Calculated properties

Calculations on an O atom (bonded to 1 Ga and 2 Zn; 3.40 Å from the defect) at an O vacancy (charge 0; the missing O was bonded to 2 Ga and 1 Zn; nearest metals Ga at 1.5 Å, Ga at 1.6 Å, Zn at 2.3 Å, Zn at 3.3 Å and Ga at 3.6 Å) in amorphous Ga-Zn mixed oxide with a molar Ga-to-Zn ratio of 1:1 with DFT (r2SCAN) (remark: such values missed their lab check; a learned potential made the glass; the sign means little, as η is near 1) yield an oxygen-17 quadrupolar coupling C_Q of 4.41 MHz and a quadrupolar asymmetry parameter ηQ of 0.91. Calculations on an O atom (bonded to 1 In and 2 Ga; 2.69 Å from the defect) at an O vacancy holding one H (charge +1; as H on metal; the missing O was bonded to 3 Ga; nearest metals Ga at 1.8 Å, Ga at 2.0 Å, Ga at 2.5 Å, Ga at 3.4 Å and In at 3.6 Å) in non-crystalline In–Ga–Zn oxide with [In]:[Ga]:[Zn] = 1:4:1 with LAK on r²SCAN geometries (remark: such values missed their lab check; a learned potential made the glass) yield an oxygen-17 quadrupolar coupling C_Q of 4.65 MHz. With DFT (r2SCAN), we obtain for an O atom (bonded to 2 Ga and 1 Zn; 3.65 Å from the defect) at interstitial H (charge +1; as a hydroxyl; nearest metals Ga at 2.4 Å, Zn at 2.4 Å, Zn at 2.5 Å, Zn at 2.9 Å and Zn at 3.0 Å) in amorphous Ga-Zn mixed oxide with a molar Ga-to-Zn ratio of 1:2 (remark: such values missed their lab check; a learned potential made the glass; includes a lasting rearrangement of the glass) an oxygen-17 quadrupolar coupling C_Q of 4.49 MHz and a quadrupolar asymmetry parameter ηQ of 0.39. With DFT (r2SCAN), we obtain for an O atom (bonded to 1 In, 1 Ga and 1 Zn; 3.21 Å from the defect) at interstitial H (charge +1; as a hydroxyl; nearest metals Ga at 2.5 Å, In at 2.7 Å, Zn at 2.8 Å, Ga at 3.1 Å and In at 3.1 Å) in non-crystalline In–Ga–Zn oxide with [In]:[Ga]:[Zn] = 3:2:1 (remark: such values missed their lab check; a learned potential made the glass; includes a lasting rearrangement of the glass) an oxygen-17 quadrupolar coupling C_Q of 6.07 MHz and a quadrupolar asymmetry parameter ηQ of 0.39.